First-principles data

Formula; Symmetry; Case; Functional; Result
LuPb2; I4/mmm; (100) surface, 7.7 Å film; MS0; theoretical band gap 0.00 eV
Ca4GeSe5; I4, #79; F_i[0] defect, 30-atom supercell, elemental reference states; DFT-PBEsol; formation energy -2.39 eV
(010) Ba2Ir2BGe2 surface; C2/m, #12; film thickness 8.6 Å; DFT-r2SCAN; density of states within about 0.2 eV of the Fermi level 0.450 states/eV per atom
GaAlBAs3; Imm2; (100) surface, 7.5 Å film; DFT-r2SCAN; "mean distance to the nearest neighbour 2.257 Å; distance between the film's outermost nuclei 6.130 Å; shortest distance between two atoms 2.031 Å"